Simulation summary

LAK ΔSCF on r2SCAN geometries predicts that a Ti atom (bonded to 3 N at 2.06 to 2.14 Å, 1 C at 2.08 Å and 2 O at 2.14 to 2.23 Å; bonded to the added C; in the electrode's outer plane that the polarization points towards) at interstitial C (1.4 Å outside the electrode's outer plane that the polarization points towards) in a stack of TiN(111)–orthorhombic Hf0.5Zr0.5O2–TiN(111) sandwich structure with its oxygen content raised by 5.6 atoms/nm² (remark: atoms' shifts narrowly missed their lab check; one small model of the interface; the oxide has a head-to-head domain wall; includes a wider rearrangement of the stack) has a core-level Ti 2p binding-energy shift (relative to the same atom without the defect) of -0.06 eV. RPBE on r2SCAN geometries predicts that Pb on Pt's site at the coherent twin boundary on (111) in Pt (Fm-3m) (remark: not checked against measurements) has a segregation energy (on the site nearest the fault plane, negative if bound) of -0.113 eV.